Compound & Space group & System & Method & Remark & Result & expt. \\
\hline
Cr6O & P-31m & - & BLYP & - & DOS within ~0.2 eV of E_F 1.210 states/eV per atom & - \\
CsKLi2ZrSe4 & P2 & -3% uniaxial strain along [100] & hybrid DFT (HSE06) & - & computed bandgap 3.3 eV & - \\
Cd5SSe4 & I-4 & - & DFT (PBEsol) & - & elastic Debye temperature θ_D 188.7 K & - \\
lanthanum lutetium oxide & P63/mmc & - & DFT (PBEsol) & - & cell volume per atom 16 Å^3/atom & - \\
SrCaNCl & P63mc & - & DFT (r2SCAN) & doubtful & reciprocal of the direction-averaged inverse hole effective mass 3.216 m₀ & - \\
ZrV5O3 & P31m & - & DFT (r2SCAN) & - & cell volume per atom 11 Å^3/atom & - \\
Cs2Mg2Si2O7 & P-31m & - & TASK & - & effective mass of electrons 0.86 m₀ & - \\
Sr2OI2 & Ibam & - & DFT (PBEsol) & - & computed bandgap 3.2 eV & - \\
Sr2BaIn & P4mm & on the lattice of Sr2BaAl & hybrid DFT (HSE06) & - & computed bandgap 0.0 eV & - \\
BaSr3SbBr5 & Imm2 & - & DFT (r2SCAN) & - & crystallographic density D_x 4.056 g/cm3; average nearest-neighbour interatomic distance 3.157 Å; lattice constant a 4.783 Å; unit-cell edge length b 8.676 Å; c-axis length 18.18 Å; average distance between Sr and its 6 nearest neighbours 3.202 Å & - \\
magnesium hafnate & C2/m & - & WC & doubtful & reciprocal of the direction-averaged inverse hole effective mass 2.160 m₀ & - \\
CePdSb & P63/mmc & - & DFT (LDA) & - & magnetization M 0.3 μ_B/atom & CePdSb (hexagonal): saturation moment per atom = 0.4 μB (4.2 K, magnetization isotherm) \\
ordered Mg0.5Cd0.25Zn0.25Se & Cm & - & hybrid DFT (HSE06) & without LO-TO splitting & top zone-centre optical mode 303 1/cm & - \\
Nb2MoPd & P4/mmm & - & vdW-DF3-opt1 & - & DOS within ~0.2 eV of E_F 0.936 states/eV per atom; mean Fermi velocity ⟨v_F⟩ 3.859 10⁵ m/s & - \\
Au3InSnBi & R3 & - & DFT (PBEsol) & without LO-TO splitting & top zone-centre optical mode 153 1/cm & - \\
Ba3CaSe4 & P4/mmm & -3% uniaxial strain along [110] & PET-OMat-S (machine-learned potential) & - & cell volume per atom 34 Å^3/atom & - \\